r²SCAN gives UCm₂N₄ in Pbam an E_f of -1.7 eV/atom.

r²SCAN predicts that GaZnCuMg₃Y₃ in P-6 has an E_f of -0.4 eV/atom.

r²SCAN gives the Zr-Pd-Au-Al compound Zr₃PdAu₂Al₃ in P-62m an E_f of -0.8 eV/atom.

r2SCAN+rVV10 gives Ta3Te4S2 in P3m1 an E_f of -0.6 eV/atom.

r²SCAN predicts that the Ti-Ni-Ru compound Ti₄Ni₃Ru in P4/mmm has an E_f of -0.4 eV/atom.

r2SCAN+rVV10 predicts that Ba6IrSb2 in P21/c has an E_f of -0.8 eV/atom.

r2SCAN+rVV10 gives In₂SnSb₃ (indium tin antimonide) in Cc an E_f of 0.0 eV/atom.

r2SCAN+rVV10 predicts that Rb2NiCrS4 in Fddd has an E_f of -1.0 eV/atom.

r²SCAN predicts that the Ag-Zn-Al compound Ag₈Zn₂Al in C2/m has an E_f of 0.0 eV/atom.

r²SCAN gives LaAu₂InGe (lanthanum gold indium germanide) in P4/nmm an E_f of -0.7 eV/atom.

r2SCAN+rVV10 predicts that C₁₂H₁₂Ho₂N₂O₁₆ in P-1 has an E_f of -1.2 eV/atom.

r²SCAN gives Ti₄Sn₂N (titanium tin nitride) in Pbam an E_f of -0.8 eV/atom.